Computed values

r²SCAN predicts that Zn8Cd8OSe8S7 (P1) (no spin) has a density of 5.12 g/cm³ and a cohesive energy of 2.78 eV/atom. PBEsol predicts that Hf5ScN6 (C2/m) has a bulk modulus of 273 GPa. RPBE predicts that the (001) surface of MoNiB2 (Pnma) has an adsorption energy of whole N2 in RPBE of -0.51 eV. r²SCAN predicts that Au2SrO4 (110) (I41/a) has a surface energy of 1.4 J/m². r2SCAN+rVV10 predicts that PtBa3O4 (I4/mmm) (face: (1 1 0)) has a share of the equilibrium shape on {110} of 4 %. r²SCAN predicts that MnZn35O36 (P3m1) has a formation energy of -1.6 eV per atom. r²SCAN predicts that RuScGe2 (Pbam) has a volume of 16 Å³ per atom. r2SCAN, against HSE06's band edges gives N on Se's site in AgCuHgSiSe4 (I-4) a defect's acceptor level, above the valence-band top of 0.05 eV and a defect's deepest level, from the nearer band edge of 0.05 eV. HSE06 predicts that Sr2Zn3As2O2 (I4/mmm) has a calculated least direct gap of 1.54 eV. the study of a defect (r2SCAN, against HSE06's band edges) predicts that an Au substitutional on Bi in Mo3Bi2O12 (P21/c) has a defect's formation energy in mid-gap, under the growth that favours it of 2.82 eV. r2SCAN+rVV10 gives interstitial S in ZnHg2Se3 (Cc) a binding energy of one added S atom of -1.17 eV, a volume that one added S atom takes up of 20.3 Å³ and a change of the cell's net moment with one S atom added of 0.00 μB. r²SCAN predicts that CaGeF6 (01-12) (R-3) has an ionization potential of 9.8 eV. G0W0@r2SCAN (with r2SCAN's spin-orbit coupling added) predicts that Ag2HgSnTeS3 (Cm) has a calculated least direct gap by G0W0 with spin-orbit coupling of 0.55 eV and a calculated excess of the least direct gap over the band gap by G0W0 with spin-orbit coupling of 0.00 eV. HSE06 predicts that Ba6ZrNb4O18 (R-3m) has a volume of 14 Å³ per atom. r²SCAN predicts that Ag7Y2 (Cmcm) has a bulk modulus of 90 GPa. r²SCAN predicts that Li2Sn (Cmcm) has an elongation of the equilibrium shape of 1.22. r2SCANh predicts that Al4SiC4 (P63mc) has a formation energy of -0.2 eV per atom. r2SCAN+rVV10 predicts that Cs6OBr4 (10-10) (R-3c) has a surface energy of 0.3 J/m². r2SCAN+rVV10 predicts that CdCu2SiTe2S2 (010) (Fmm2) has a surface energy of 0.7 J/m². r²SCAN predicts that In3AsSe6 (Pm) has an electronic permittivity by r2SCAN of 11.44. HSE06 gives NbInF6 (R-3) a calculated band gap of 3.8 eV. r²SCAN predicts that Ni16Ti6Ge7 (Fm-3m) has a shear modulus of 91 GPa and a Young's modulus of 237 GPa. r²SCAN gives AlNaSe2 (110) (I4/mcm) an ionization potential of 4.4 eV. r²SCAN gives MnNdO4 (I41/amd) a bulk modulus of 125 GPa. RPBE gives Zn3Ni4Mn (01-18) (R-3m) an adsorption energy of H by RPBE of -0.52 eV. r²SCAN predicts that Mo3Rh4 (Cmcm) has a volume of 14 Å³ per atom. DD-r2SCANH with spin-orbit coupling gives Ga2Mg2Se3S2 (P-3m1) a calculated band gap of 2.0 eV. r²SCAN gives TaTi3N2 (P21/m) a bulk modulus of 227 GPa. r2SCAN+rVV10 gives CaBa2As2 (Cmcm) a calculated band gap of 1.0 eV. r²SCAN predicts that Ti3HfN (011) (Pmn21) has a surface energy of 2.4 J/m². r²SCAN predicts that a neutral vacant Pb site in MgPb2Sr3O8 (Pm) has a change of the net moment by a vacancy of 0.00 μB. r2SCAN+rVV10 gives Dy5GeSe4 (I4/m) an elongation of the equilibrium shape of 1, a flatness of the equilibrium shape of 1, a mean surface energy of the equilibrium shape of 0.86 J/m², a formation energy of a 5 nm particle of -1.767 eV per atom, a sphericity of the equilibrium shape of 0.83 and a share of the equilibrium shape on {001} of 34.7 %.